Compound & Symmetry & Case & Theory & Remark & Calculated bandgap [eV] & experimental value \\
\hline
Sn$_{2}$Ir$_{2}$Ti$_{2}$LiNa & P-4m2, No. 115 & - & r2SCAN meta-GGA & - & 1.2 & - \\
YLaGeSe & R3m, No. 160 & - & r2SCAN meta-GGA & - & 0.0 & - \\
half-Heusler VRuSb & F-43m & (110) surface, 10.6 Å film & HSE06 hybrid DFT & - & 0.5 & - \\
(010)-oriented TiMn$_{2}$Se$_{4}$ surface & Cm, No. 8 & thickness t = 5.2 Å & HSE06 hybrid DFT & doubtful: the cells may be in different spin or electronic states, so their differences needn't come from the stated change & 0.7 & - \\
Pb$_{2}$MgSSe$_{2}$ & P3m1, No. 156 & - & vdW-DF2 & - & 0.7 & - \\
NaSr3Sb2H & Immm & (010) surface, 12.2 Å film & HSE06 hybrid DFT & - & 0.5 & - \\
FeRh2Al8 & - & (001) film, about 11 Å thick (on the ordered crystal's own axes), with Ga for the outermost Al & PBEsol+DMFT & - & 0.0 & - \\
(101)-oriented Al$_{4}$PtGe surface & P4/mmm, No. 123 & thickness t = 13.8 Å & r2SCAN meta-GGA & - & 0.0 & - \\
CdHgTe2 & - & (001) film, about 12 Å thick (on the ordered crystal's own axes), with S for the outermost Te & HSE12s & - & 1.2 & - \\
(100)-oriented Hg$_{2}$CdTe$_{3}$ surface & I-4m2, No. 119 & thickness t = 6.9 Å & DFT (PBEsol) & - & 0.9 & - \\
(110)-oriented chalcopyrite GaCuSe$_{2}$ surface & - & thickness t = 4.0 Å & rSCAN & - & 2.1 & bulk GaCuSe2 (chalcopyrite, I-42d): band gap 1.7 eV \\
Hg$_{3}$MgSeTe$_{3}$ & Cm, No. 8 & - & r2SCAN meta-GGA & doubtful: the gap is so narrow that the bands may be crossed or inverted & 0.0 & - \\
LaRu2Ge2 & I4/mmm & (100) surface, 6.4 Å film & HSE06 hybrid DFT & - & 0.0 & - \\
(001)-oriented Sn$_{2}$Pd$_{4}$La surface & P4$_{2}$/mnm, No. 136 & thickness t = 8.5 Å & HSE06 hybrid DFT & - & 0.0 & - \\
(110)-oriented OsYBa$_{2}$O$_{6}$ surface & Fm-3m, No. 225 & thickness t = 5.9 Å & HSE06 hybrid DFT & not the ground state & 1.4 & - \\
Pt2NiCu9 & P-3m1 & (0001) surface, 12.5 Å film & HSE06 hybrid DFT & - & 0.0 & - \\